Computed values

O-site vacancy in 5:1 In:W amorphous oxide (cation atomic ratio), mean over sites, EF = Ec, versus ½O2 by DD-PBE0 (remark: a learned potential made the glass; not checked against measurements; single trapped electrons weren't searched, and may be lower in hybrids) => E_f (q = +2) 4.06 eV
GaN capped with Si3N4 on its polar surfaces, N atom (bonded to 4 Ga at 1.86 to 2.01 Å; 3.2 Å from the defect's centre; 6.0 Å into the GaN from the interface at the N face (000-1) of GaN) at an N vacancy (charge +3; 6.0 Å into the GaN from the interface at the N face (000-1) of GaN) in a stack by HSE06 ΔSCF (remark: atoms' shifts narrowly missed their lab check; one small model of the interface) => N 1s CLS vs. the mean BE in the defect-free GaN interior 1.34 eV
TiN(100) with H in place of one Ti atom 2.2 Å below the surface, H displaced to one side of the vacant site, energy includes forming the vacancy by rev-vdW-DF2 => Δz of H from the topmost clean-surface atoms (positive outward) -1.06 Å, H off-centering distance 1.14 Å, H–N NN distance 1.05 Å, net charge on hydrogen (Bader partitioning) 0.42 e, largest shift in a host atom's position 0.06 Å
clean anatase TiO2(101), C atom (bonded to H, 2 C and Co; one of 5 alike) of intact adsorbed CoCp(CO)2, θ = 0.86 nm⁻² by r2SCAN on r2SCAN+rVV10 geometries => ground-state partial charge on C from Bader analysis -0.08 e, net Bader charge of the core-ionized carbon atom, core-hole charge included -1.22 e, Bader electron gain ΔN of the adsorbate in response to core ionization (overestimates the transferred charge) 0.09, peak-to-peak variation of the initial-state carbon 1s shift among like atoms 0.29 eV
indium nitride (InN), Ag substitutional on In, Δμ_Ag = -0.19 eV, Δμ_In = 0 eV, relative to the elemental phases by r2SCAN with HSE06 band edges (remark: an unsure finite-size correction; not checked against measurements) => formation energy (charge +2, Fermi level at VBM) 4.08 eV, formation energy (charge +1, Fermi level at VBM) 4.18 eV, midgap formation energy 4.52 eV
fluorinated monoclinic HfO2(001), with 7.6 bridging F per nm², O atom (bonded to C, and to Hf of the surface; accepting an H bond from O) of intact adsorbed acetylacetone (enol), coverage 0.95 per nm² by HSE06 ΔSCF on r2SCAN+rVV10 geometries (remark: its lab check passed, but had no case like this; one of several forms of this termination; the surface is metastable, as it has a lower form) => EB(O 1s) (adsorbate-free surface E_vac = 0, calibrated to one experimental line) 538.30 eV, O 1s CLS relative to the substrate component 1.82 eV
Si-site Mn at the commensurate tetragonal WSi2(110)/TiN(111) heterointerface, Ti-terminated on the TiN side, area per solute 0.71 nm², supercell with 4:9 surface cells, rotation angle 0.2°, in-plane strains in TiN of 1.2% and 0.4% by r2SCAN (remark: this method missed its lab check; an idealized interface, with no sites tried inside the TiN; the conductor would break within itself first) => change in Griffith work of interfacial separation per solute atom (Rice-Wang, negative if embrittling), solute on the WSi2 fracture surface -1.08 eV, solute effect on work of separation, ΔW_sep per unit area, solute on the WSi2 cleavage surface -0.24 J/m^2
monoclinic ZrO2 (space group P21/c), Ge on Zr's site next to N on O's site, charge +3, on the O site with 3 Zr at 2.05 to 2.16 Å, atom: Zr with 6 O at 2.03 to 2.25 Å and 1 N at 2.50 Å, 2.3 Å from the defect by r2SCAN => ground-state q_Bader(Zr) 2.63 e, change in Zr Bader charge relative to the perfect crystal -0.04 e
amorphous In-Zn oxide (In:Zn = 5:1), O atom (bonded to 4 In; 2.98 Å from the defect) at an O vacancy holding two H (charge +2; as one H on metal and a hydroxyl; the missing O was bonded to 2 In and 1 Zn; nearest metals Zn at 1.9 Å, In at 2.3 Å, In at 2.5 Å, Zn at 2.7 Å and In at 3.4 Å) by r2SCAN (remark: such values missed their lab check; a learned potential made the glass) => ¹⁷O C_Q -2.39 MHz, quadrupole asymmetry parameter η 0.34
Y/Al co-doped BaTiO3 perovskite (4 Y replacing Ba and 4 Al replacing Ti per 8 f.u.), SQS, no configurational averaging, zero stress, space group: P1 by r2SCAN+rVV10 (remark: not checked against measurements) => effective CN of Y atoms 7.9, maximum deviation of yttrium from its ideal crystallographic position 0.47 Å, average Ti bond length 1.943 Å, shortest nearest-neighbour bond length at Ti sites 1.839 Å, effective CN of Ti atoms 5.7, maximum deviation of titanium from its ideal crystallographic position 0.17 Å
amorphous In-Ga-Zn-O (In:Ga:Zn = 1:2:1), Zn atom (bonded to 4 O; 3.95 Å from the defect) at interstitial H (charge -1; as H on metal; nearest metals In at 1.7 Å, Ga at 1.8 Å, Ga at 2.5 Å, Zn at 3.1 Å and Ga at 3.4 Å) by HSE06 on r2SCAN geometries (remark: such values missed their lab check; a learned potential made the glass; usually not the lowest form at this charge; includes a lasting rearrangement of the glass) => ⁶⁷Zn quadrupolar coupling constant C_Q -23.6 MHz
clean CoSi2(111) with the surface stacking sequence Si/Co/Si, surface Co atom (bonded to 7 Si, and to Ti of the adsorbate; 0.6 Å below the adsorbate-free surface's top heavy atom) beside reacted TiI4 (split into I3Ti (on Co and Si) and I (on Co and Si)), θ = 0.91 nm⁻² by PBEsol ΔSCF on r2SCAN+rVV10 geometries (remark: its lab check passed, but had no case like this; its calibration, in a metal, may not carry over; other products may be lower) => BE(Co 2p3/2) relative to the Fermi edge with single-line experimental calibration 778.48 eV